GeGaSbSe, Au substituting for Ge in a sheet, 1 in 9
functional: r2SCAN
remark: doubtful
net spin moment of the cell: 0.500 μB
largest spin moment on one atom: 0.057 μB

Al2O3 [Cm, no. 8], neutral Al vacancy defect (Vac(Al)), 30-atom cell
functional: PBEsol+SOC
net spin moment of the cell: 2.999 μB
largest spin moment on one atom: 0.807 μB
largest orbital moment on one atom, in size: 0.005 μB

Co3CuAu5In6 [P31m, no. 157], middle pair
functional: PBEsol
remark: doubtful
net spin moment of the cell: 5.123 μB

PdF4 [I41md, no. 109], Au substituting for Pd (Au(Pd)), 1 in 8
functional: r2SCAN+D3(BJ)-ATM
net spin moment of the cell: 1 μB
largest spin moment on one atom: 0.394 μB

CuAlTe2, neutral Cu vacancy in a sheet, 36-atom cell
functional: HSE06
remark: doubtful
net spin moment of the cell: 1 μB

TlHSnF6 [P1], In substituting for Sn, 1 in 4
functional: WC
net spin moment of the cell: 1 μB
largest spin moment on one atom: 0.464 μB

GaPSe4 [P-42c], Cl substituting for Se, 1 in 32
functional: LDA
net spin moment of the cell: 1 μB
largest spin moment on one atom: 0.286 μB

Sr4NiO6 [R-3c, no. 167], neutral Sr vacancy defect (Vac(Sr)) (6-fold site), 44-atom cell
functional: PBEsol
net spin moment of the cell: 1.979 μB
largest spin moment on one atom: 0.178 μB

α-NiMoO4 [C2/m, no. 12], W substituting for Mo (W(Mo)) (site 1 of 2), 1 in 4
functional: r2SCAN+rVV10
net spin moment of the cell: 8 μB
largest spin moment on one atom: 1.662 μB

Mg5NiO6 [C2/m, no. 12], neutral Mg vacancy defect (Vac(Mg)) (site 1 of 3), 36-atom cell
functional: optPBE-vdW
net spin moment of the cell: 4 μB
largest spin moment on one atom: 1.218 μB

Ca2AsH [Cmcm, no. 63], neutral As vacancy defect (Vac(As)), 32-atom cell
functional: PBEsol
remark: doubtful: the moment doesn't fit the electron count, so bands are partly filled on this k-mesh
net spin moment of the cell: 0.778 μB
largest spin moment on one atom: 0.026 μB

RbZn2BO3Cl2 [R32, no. 155], Hg substituting for B (Hg(B)), 1 in 4
functional: AM05
net spin moment of the cell: 1 μB
largest spin moment on one atom: 0.389 μB

Na2TlFeO4 [P2/m, no. 10], Hf substituting for Tl (Hf(Tl)), 1 in 4
functional: PBEsol+U
remark: doubtful: the moment doesn't fit the electron count, so bands are partly filled on this k-mesh
net spin moment of the cell: 0.889 μB
largest spin moment on one atom: 4.246 μB

ordered In0.2Ga0.8P [R3m, no. 160], neutral Ga vacancy defect (Vac(Ga)) (site 2 of 4), 30-atom cell
functional: BLYP+D3(BJ)
remark: doubtful: the moment doesn't fit the electron count, so bands are partly filled on this k-mesh
net spin moment of the cell: 0.596 μB
largest spin moment on one atom: 0.214 μB

W2MoVTe8 [P3m1, no. 156], neutral Te vacancy defect (Va(Te)) (site 2 of 8), 36-atom cell
functional: r2SCAN
net spin moment of the cell: 5 μB
largest spin moment on one atom: 1.986 μB

BaNiO2 [Cmcm, no. 63], Au substituting for Ni (Au(Ni)), 1 in 8
functional: SOGGA
net spin moment of the cell: 1 μB
largest spin moment on one atom: 0.158 μB